DFT results

With PET-OMat-S (machine-learned potential), we obtain for NbMo2SiC4 (P3m1, trigonal) (ordering with P3m1 symmetry, 30% of pairs unlike) a second-order elastic constant C44 of 27.68 GPa, an ω_max(Γ) of the simulation cell of 699.1 cm-1, an energy per atom referenced to the P3m1-ordered phase with 20% unlike pairs of -12.18 meV per atom, a Poisson's ratio (Voigt–Reuss–Hill average) of 0.390, an isotropic aggregate V_P of 6.623 km s⁻¹ and a polycrystalline transverse sound velocity of 2.813 km s⁻¹.

Calculations on yttrium carbide (Y2C) (R-3m, rhombohedral) with CHGNet 0.3.0 (machine-learned potential) yield a second-order elastic constant C44 of 2.44 GPa, a Poisson's ratio (Voigt–Reuss–Hill average) of 0.380, an isotropic aggregate V_P of 3.458 km s⁻¹, a polycrystalline transverse sound velocity of 1.519 km s⁻¹ and a θ_D from the mean sound velocity of 177.8 K.

Calculations on HfNbCSn (P-3m1, trigonal) with PET-OMAD-S (machine-learned potential) yield a second-order elastic constant C44 of 95.08 GPa, a Poisson's ratio (Voigt–Reuss–Hill average) of 0.266, an isotropic aggregate V_P of 4.917 km s⁻¹, a polycrystalline transverse sound velocity of 2.775 km s⁻¹ and a θ_D from the mean sound velocity of 362.8 K.

Calculations on Cu6InSn intermetallic (P-6m2, hexagonal) with SevenNet-l3i5 (machine-learned potential) yield a second-order elastic constant C44 of 29.57 GPa, a Poisson's ratio (Voigt–Reuss–Hill average) of 0.408, an isotropic aggregate V_P of 3.954 km s⁻¹, a polycrystalline transverse sound velocity of 1.558 km s⁻¹ and a θ_D from the mean sound velocity of 216.2 K.

Calculations on Rh6AgAuZn4 (I4/mmm) with PET-OMat-S (machine-learned potential) yield a second-order elastic constant C44 of 97.15 GPa, a Poisson's ratio (Voigt–Reuss–Hill average) of 0.344, an isotropic aggregate V_P of 4.577 km s⁻¹, a polycrystalline transverse sound velocity of 2.234 km s⁻¹ and a θ_D from the mean sound velocity of 305.9 K.

With GFN1-xTB (tight binding), we obtain for CSi5 (R32) a second-order elastic constant C44 of 46.14 GPa, a Poisson's ratio (Voigt–Reuss–Hill average) of 0.281, an empirically estimated Vickers hardness of 8.114 GPa, an isotropic aggregate V_P of 8.575 km s⁻¹, a polycrystalline transverse sound velocity of 4.729 km s⁻¹ and a θ_D from the mean sound velocity of 603.7 K.

Calculations on Sc2NbAs3 (I4/mmm) with PET-OMat-S (machine-learned potential) yield a second-order elastic constant C44 of 29.44 GPa, a Poisson's ratio (Voigt–Reuss–Hill average) of 0.289, an isotropic aggregate V_P of 5.394 km s⁻¹, a polycrystalline transverse sound velocity of 2.937 km s⁻¹ and a θ_D from the mean sound velocity of 361.1 K.

With SevenNet-0 (machine-learned potential), we obtain for BiOF (R-3m, rhombohedral) (lattice fixed to that of HoOF) a second-order elastic constant C44 of 37.04 GPa, a Poisson's ratio (Voigt–Reuss–Hill average) of 0.432, an isotropic aggregate V_P of 5.332 km s⁻¹, a polycrystalline transverse sound velocity of 1.840 km s⁻¹ and a θ_D from the mean sound velocity of 263.5 K.

With MACE-MPA-0 (machine-learned potential), we obtain for TaPt2Ni intermetallic (I4/mmm, tetragonal) a second-order elastic constant C44 of 131.0 GPa, a Poisson's ratio (Voigt–Reuss–Hill average) of 0.322, an isotropic aggregate V_P of 4.899 km s⁻¹, a polycrystalline transverse sound velocity of 2.508 km s⁻¹ and a θ_D from the mean sound velocity of 340.4 K.

With PET-MAD-S 1.6 (machine-learned potential), we obtain for Ruddlesden–Popper K3Cd2F7 (I4/mmm, tetragonal) a second-order elastic constant C44 of 15.03 GPa, a Poisson's ratio (Voigt–Reuss–Hill average) of 0.320, an isotropic aggregate V_P of 4.629 km s⁻¹, a polycrystalline transverse sound velocity of 2.383 km s⁻¹ and a θ_D from the mean sound velocity of 306.2 K.

Calculations on ordered MgS0.25Se0.5Te0.25 (I-42m, tetragonal) with PET-MAD-S 1.6 (machine-learned potential) yield a second-order elastic constant C44 of 25.56 GPa, a Poisson's ratio (Voigt–Reuss–Hill average) of 0.333, an isotropic aggregate V_P of 4.690 km s⁻¹, a polycrystalline transverse sound velocity of 2.348 km s⁻¹ and a θ_D from the mean sound velocity of 261.2 K.

Calculations on titanium tantalum germanide (TiTa2Ge2) (P4/mbm, tetragonal) with PET-OMAD-S (machine-learned potential) yield a second-order elastic constant C44 of 114.9 GPa, a Poisson's ratio (Voigt–Reuss–Hill average) of 0.264, an isotropic aggregate V_P of 5.101 km s⁻¹, a polycrystalline transverse sound velocity of 2.887 km s⁻¹ and a θ_D from the mean sound velocity of 379.4 K.

Calculations on Ni2AgCu2In intermetallic (P3m1, trigonal) with SevenNet-0 (machine-learned potential) yield a second-order elastic constant C44 of 20.39 GPa, a Poisson's ratio (Voigt–Reuss–Hill average) of 0.425, an isotropic aggregate V_P of 4.083 km s⁻¹, a polycrystalline transverse sound velocity of 1.472 km s⁻¹ and a θ_D from the mean sound velocity of 207.6 K.

With PET-OMAD-S (machine-learned potential), we obtain for Sc4IrCu2Zn intermetallic (R-3m, rhombohedral) a second-order elastic constant C44 of 38.75 GPa, a Poisson's ratio (Voigt–Reuss–Hill average) of 0.306, an isotropic aggregate V_P of 4.832 km s⁻¹, a polycrystalline transverse sound velocity of 2.556 km s⁻¹ and a θ_D from the mean sound velocity of 332.1 K.

Calculations on Tl2HCl (P4/mmm) with DFT-LDA yield a second-order elastic constant C44 of 2.61 GPa and a Poisson's ratio (Voigt–Reuss–Hill average) of 0.362.

With PET-OMat-S (machine-learned potential), we obtain for Ru2CoPt4Ti intermetallic (P4/mmm, tetragonal) (remark: not the ground state) a second-order elastic constant C44 of 153.6 GPa, a Poisson's ratio (Voigt–Reuss–Hill average) of 0.268, an isotropic aggregate V_P of 5.059 km s⁻¹, a polycrystalline transverse sound velocity of 2.849 km s⁻¹ and a θ_D from the mean sound velocity of 387.2 K.